First-principles data

the reaction HBr* → Br* + H* on Si-terminated NbSi2(10-12) by harmonic transition-state theory on rev-vdW-DF2 (remark: this method missed its lab check on barriers; the saddle is mainly another motion than the bond's breaking) → log₁₀ of the forward rate constant kf (s⁻¹) at 200 °C 11.6, log₁₀ of the forward rate constant kf (s⁻¹) at 300 °C 11.7, log₁₀ of the forward rate constant kf (s⁻¹) at 400 °C 11.8, log10 of the reverse rate constant in s⁻¹ at 300 °C, per site at unit coverages -2.4, log10 of the reaction probability per gas-surface collision at 300 °C -0.7
clean Si(100)-p(2×2) surface with buckled dimers, etch step CH2F2(g) → CH2F (on 1 Si) + F (on 1 Si) (CH2F2 breaking its C-F bond), in-plane cell area of 1.18 nm² by transition-state theory on HSE06-D3(BJ)//r²SCAN+rVV10 (remark: not checked against measurements) → log10 of the reaction rate per free site in s⁻¹ from the gas phase at 1 Torr and 25 °C -0.6, log10 of the reaction rate per free site in s⁻¹ from the gas phase at 1 Torr and 250 °C 0.5, log10 of the reaction rate per free site in s⁻¹ from the gas phase at 1 Torr and 600 °C 1.4, log10 of the rate constant in s⁻¹ for passage from the adsorbed state through the TS at 25 °C 6.9, log10 of the rate constant in s⁻¹ for passage from the adsorbed state through the TS at 250 °C 9.2
exit-channel complex of the gas-phase PtCl₂(CO)₂ + Zn(C₂H₅)₂ → Pt(C₂H₅)Cl(CO)₂ + Zn(C₂H₅)Cl ligand exchange, calculated as a singlet by ωB97X-D3(BJ) → Zn–Cl distance (bond formed in the reaction) 2.19 angstrom, zinc-chlorine bond order from Mayer analysis for the bond that the reaction forms 0.83
interstitial O in a non-crystalline In-Ga-Zn mixed oxide (In:Ga:Zn = 1:3:2 by moles of metal), charge 0, as a peroxide ion, with O bonded to Ga at 1.87 Å, Zn at 2.03 Å, and O bonded to Zn at 2.13 Å, In at 2.20 Å by r2SCAN meta-GGA (remark: a learned potential made the glass) → O–O bond length 1.474 angstrom, highest harmonic vibrational frequency of the defect atoms (host fixed) 898 1/cm, average Bader charge of those O atoms -0.69 e
substitutional Hf_Zr defect at the (110) 180° domain wall of Pca2_1 Hf₀.₅Zr₀.₅O₂, with the tetragonal pattern reversed and the polar layers in register, cations ordered in planes that alternate along c, charge 0, defect at (0, 0.5, 0.5) of the non-polar parent's cell, one defect per 74 Å² of wall, wall moving with oxygen crossing the cation plane by HSE06 on r²SCAN+rVV10 geometries (remark: not checked against measurements; depends on the cell's width) → ΔE‡ of the domain-wall step through the defect, easier direction 0.299 eV, activation energy of the single wall step that crosses the defect, taken in the harder direction 0.302 eV, highest overall energy barrier for domain-wall motion past the defect in the easier direction 0.299 eV, overall migration barrier of the domain wall past the defect in the harder direction 0.302 eV, domain-wall motion barrier without the defect, for the same wall area 0.283 eV
gas-phase reaction Mo(vinyl)F5 → MoF5 + vinyl by ωB97M(2)//PBE0-D3(BJ) (remark: not checked against measurements) → bond dissociation enthalpy (BDE) at 298 K 142.5 kJ mol⁻¹
gas-phase protolysis Si(CH3)3(N(CH3)2) + HCOOH → Si(CH3)3(OCHO) + HN(CH3)2 by transition-state theory with Eckart tunneling on PBE0-D3(BJ)//ωB97X-D3(BJ) (remark: the same calculation in ωB97M-V missed its lab check on rates; overstated, as the saddle lies below the reactants) → common logarithm of the high-pressure limiting rate coefficient in cm³ molecule⁻¹ s⁻¹ at 100 °C -17.8, common logarithm of the high-pressure limiting rate coefficient in cm³ molecule⁻¹ s⁻¹ at 200 °C -17.4, common logarithm of the high-pressure limiting rate coefficient in cm³ molecule⁻¹ s⁻¹ at 300 °C -17.1, common logarithm of the high-pressure limiting rate coefficient in cm³ molecule⁻¹ s⁻¹ at 400 °C -16.8
the reaction RuCp2* → Ru(Cp)* + (Cp)* on Ru(0001) precovered with 10.1 O per nm², 1.59 nm² cell by RPBE//rev-vdW-DF2 (remark: DFT didn't follow the whole path) → transition-state energy referenced to the vapour-phase reactant 2.80 eV
cerium-doped ZrO₂ in the polar Pca2_1 phase, Ce on 12.5% of cation sites, unstressed, disorder represented by a single Zr₂₈Ce₄O₆₄ quasirandom cell by HSE06 hybrid DFT (remark: not checked against measurements) → average high-frequency dielectric constant ε∞ 4.80
TlPt₅As (space group P4/mmm, no. 123), r2SCAN-relaxed structure by r2SCAN meta-GGA → average carrier speed at the Fermi level 6.68 ×10⁵ m/s
low-cristobalite SiO₂(101) surface with 4.9 F per 100 Å², etch step (*O)SiF3 + CHF3(g) → *OCHF2 + SiF4(g) (CHF3 breaking the last Si-O back bond; once the site has reacted with 2 HF), in-plane cell area of 1.63 nm² by HSE06-D3(BJ)//r²SCAN+rVV10 with a CCSD(T) cluster correction (remark: r2SCAN+rVV10 missed its lab check on barriers) → activation energy Ea with respect to the adsorbed reactant state 2.85 eV, transition-state energy relative to the separated reactants 2.70 eV, energy barrier for the back reaction from the adsorbed product complex 2.92 eV, overall energy barrier (largest increase from any state to a subsequent one, including desorption) 2.85 eV
CF2 adsorbed on W(110) by rev-vdW-DF2 (remark: some starts fell apart, so it may be short-lived) → net Bader charge of the adsorbate -0.90 e, work function change upon adsorption at one adsorbate per 1.14 nm² 0.05 eV, largest harmonic frequency of the adsorbed species 862 1/cm